{"compound": "the aqueous cleavage of the Si-Si bond of Si(OH)3-Si(SiH3)3 (a cluster model of silicon) by OH⁻", "system": "3 further explicit waters, etchant at 1 mol/L, associative path", "method": "ωB97M-V/C-PCM//B3LYP-D4", "remark": "this method missed its lab check; in ωB97M-V/SMD it lies below a neighboring minimum, so is no barrier from that side", "free energy of the Si–Si cleavage transition state TS2 at 25 °C relative to the reactants at infinite separation [kJ/mol]": -2.1}
{"compound": "attack of the F⁻ ion on Si(SiH3)3–Cl (a cluster mimicking halogen-etched silicon) with Si–Cl bond cleavage under aqueous conditions", "system": "1 M etchant, 2 more waters treated explicitly, associative channel", "method": "LC-ωPBE-D3(BJ)/SMD//B3LYP-D4", "remark": "this method missed its lab check; no saddle was found, so a constrained structure stands in for it", "ΔG_TS2 relative to the free reactants (Si-Cl breaking, T = 25 °C) [kJ/mol]": -24.6}
{"compound": "Si-Si bond-breaking attack of NH2O⁻(aq) on the SiHF2-SiH3 cluster model of silicon", "system": "1 M etchant, 3 more waters treated explicitly, associative channel", "method": "r2SCAN-D4/SMD//B3LYP-D4", "remark": "this method missed its lab check; in ωB97M-V/SMD it lies below a neighboring minimum, so is no barrier from that side", "ΔG of TS2 vs. separated reactants (Si–O formation, 25 °C) [kJ/mol]": -12.6, "ΔG‡ for H transfer via TS3 measured from the separated reactants at 25 °C [kJ/mol]": -21.1}
{"compound": "cleavage of the Si–Cl bond in the Si(SiH3)3–Cl cluster model of halogen-etched silicon by HF2⁻ in aqueous solution", "system": "no further explicit solvent waters, etchant at 1 M, associative pathway", "method": "PBE0-D3(BJ)/SMD//B3LYP-D4", "remark": "this method missed its lab check; no saddle was found, so a constrained structure stands in for it; with so few waters the separated reactants lie too high, so the etchant seems too reactive", "ΔG_TS2 relative to the free reactants (Si-Cl breaking, T = 25 °C) [kJ/mol]": -7.3}
{"compound": "aqueous cleavage of the Si-O bond of Si(CH3)2-O in the ring Si(CH3)2O(SiH2O) (a cluster model of a low-k organosilicate) by HF with H3O⁺", "system": "3 additional explicit water molecules, 1 M preassociated etchant, associative pathway", "method": "PBE0-D3(BJ)/SMD//B3LYP-D4", "remark": "this method missed its lab check; in ωB97M-V/SMD it lies below a neighboring minimum, so is no barrier from that side", "Gibbs free energy of the second transition state (H transfer) relative to the separated reactants at 25 °C [kJ/mol]": 34.9}
{"compound": "aqueous cleavage of the Si-O bond of Si(OH)3-OB(OH)3⁻ (a cluster model of borosilicate glass) by HF with H3PO4", "system": "3 additional explicit water molecules, 1 M preassociated etchant, associative pathway", "method": "ωB97M-V/SMD//B3LYP-D4", "remark": "this method missed its lab check; in ωB97M-V/SMD it lies below a neighboring minimum, so is no barrier from that side", "Gibbs free energy of the second transition state (H transfer) relative to the separated reactants at 25 °C [kJ/mol]": 4.9}
{"compound": "W-O bond breaking by F⁻(aq) in WO3 modeled as a WO2(OH)-OWO2OH cluster", "system": "1 explicit waters added, 1 mol/L etchant, incoming group attaches to the metal first", "method": "PBE0-D3(BJ)/SMD//B3LYP-D4", "remark": "this method missed its lab check; in ωB97M-V/SMD it lies below a neighboring minimum, so is no barrier from that side; includes the metal's uptake of water; the metal may hold too few waters; with so few waters the separated reactants lie too high, so the etchant seems too reactive; forms with a further bridge, which can be much lower, were left out", "Gibbs energy of the second transition state relative to the separated reactants (W-O forms, W-O breaks and H transfer, 25 °C) [kJ/mol]": -57.4}
{"compound": "the aqueous cleavage of the Si-N bond of Si(CH3)(NH2)2-NHSiH3 (a cluster model of SiCN) by HF with H3PO4", "system": "3 further explicit waters, etchant at 1 mol/L, its parts already together, associative path", "method": "r2SCAN-D4/SMD//B3LYP-D4", "remark": "this method missed its lab check; in ωB97M-V/SMD it lies below a neighboring minimum, so is no barrier from that side", "Gibbs free energy of the second transition state (H transfer) relative to the separated reactants at 25 °C [kJ/mol]": -54.3}
{"compound": "the aqueous oxidation of the Ge-Ge bond of Ge(OGeH3)2(GeH3)-GeH3 (a cluster model of germanium under its native oxide) by peracetic acid", "system": "3 further explicit waters, etchant at 1 mol/L, multistep oxidation", "method": "ωB97M-V/C-PCM//B3LYP-D4", "remark": "this method missed its lab check; probably too high, as this functional overestimates saddles with a long O-O bond", "TS2 Gibbs energy relative to the reactant asymptote, 2 Ge-O bonds forming, Ge-Ge breaking and O-O breaking, 25 °C [kJ/mol]": 98.8}
{"compound": "oxidation of the Zn–S bond in the ZnS cluster model Zn(OH)(H2O)2-SH by Br2 in aqueous solution", "system": "3 additional explicit water molecules, 1 M etchant, stepwise oxidation", "method": "r2SCAN-D4/SMD//B3LYP-D4", "remark": "this method missed its lab check; in ωB97M-V/SMD it lies below a neighboring minimum, so is no barrier from that side; includes the metal's uptake of water; the metal may hold too few waters", "G_rel of TS2 (Br–Br scission + 2 H transfers, 25 °C, zero at isolated reactants) [kJ/mol]": -57.7}
{"compound": "aqueous oxidation of the Si-Si bond of SiF3-SiH2PH2 (a cluster model of phosphorus-doped silicon) by H2O2", "system": "3 additional explicit water molecules, 1 M etchant, stepwise oxidation", "method": "PBE0-D3(BJ)/SMD//B3LYP-D4", "remark": "this method missed its lab check; in ωB97M-V/SMD it lies below a neighboring minimum, so is no barrier from that side", "Gibbs free energy of the second transition state (H transfer) relative to the separated reactants at 25 °C [kJ/mol]": 27.9}
{"compound": "aqueous cleavage of the Ge-Ge bond of Ge(OH)-Ge at a corner of a ten-atom cage cut from germanium and capped with H, as on a (111) face (a cluster model of germanium) by HF", "system": "1 M etchant, 3 more waters treated explicitly, associative channel", "method": "r2SCAN-D4/SMD//B3LYP-D4", "remark": "this method missed its lab check; no saddle was found, so a constrained structure stands in for it", "free energy of the Ge–Ge cleavage transition state TS2 at 25 °C relative to the reactants at infinite separation [kJ/mol]": 130.1}